compound & symmetry & case & theory & result \\
\hline
NaAgAl2S4 & I-4 & +1% biaxial strain in the (001) plane & HSE06 hybrid DFT & lattice parameter along the a axis 6.010 Å; unit-cell edge length c 9.824 Å; density 2.930 g/cc; nearest-neighbor distance averaged over all atoms 2.362 Å; shortest Na–neighbor distance in the first coordination shell 2.720 Å; maximum distance from Na to its first-shell neighbors 2.720 Å \\
As$_{2}$B$_{3}$InSb$_{2}$ & Amm2, #38 & (001) biaxial strain, ε = -3% & r2SCAN meta-GGA & lattice parameter along the a axis 3.543 Å; lattice parameter b 7.528 Å; unit-cell edge length c 11.23 Å; density 5.994 g/cc; nearest-neighbor distance averaged over all atoms 2.214 Å; shortest In–neighbor distance in the first coordination shell 2.472 Å \\
ordered Cd$_{0.5}$Hg$_{0.5}$Se & Cm, #8 & (001) biaxial strain, ε = +1.5% & r2SCAN meta-GGA & lattice parameter along the a axis 16.34 Å; lattice parameter b 4.426 Å; unit-cell edge length c 7.456 Å; density 6.621 g/cc; nearest-neighbor distance averaged over all atoms 2.669 Å; shortest Cd–neighbor distance in the first coordination shell 2.658 Å \\
BeCd$_{4}$Se$_{3}$Te$_{2}$ & Imm2, #44 & - & HSE06 hybrid DFT & lattice parameter along the a axis 4.273 Å; lattice parameter b 4.307 Å; unit-cell edge length c 31.18 Å; density 5.503 g/cc; nearest-neighbor distance averaged over all atoms 2.616 Å; shortest Te–neighbor distance in the first coordination shell 2.501 Å \\
Cu3Al5 & Pmm2 & - & GGA-PBEsol & lattice parameter along the a axis 3.764 Å; lattice parameter b 5.565 Å; unit-cell edge length c 5.328 Å; density 4.844 g/cc; nearest-neighbor distance averaged over all atoms 2.592 Å \\
B2Cl3I3 & P-6 & at 0.5 GPa & HSE06+D3 & lattice parameter along the a axis 6.895 Å; unit-cell edge length c 6.811 Å; density 3.012 g/cc; nearest-neighbor distance averaged over all atoms 1.920 Å; shortest I–neighbor distance in the first coordination shell 2.105 Å; maximum distance from I to its first-shell neighbors 2.105 Å \\
SrPbP & P4/nmm & at 4.5 GPa & r2SCAN meta-GGA & lattice parameter along the a axis 4.310 Å; unit-cell edge length c 8.912 Å; density 6.535 g/cc; nearest-neighbor distance averaged over all atoms 2.660 Å; shortest Pb–neighbor distance in the first coordination shell 2.511 Å; maximum distance from Pb to its first-shell neighbors 2.511 Å \\
TaW2Mo & Imm2 & - & r2SCAN meta-GGA & lattice parameter along the a axis 3.193 Å; lattice parameter b 4.519 Å; unit-cell edge length c 9.021 Å; density 16.45 g/cc; nearest-neighbor distance averaged over all atoms 2.745 Å \\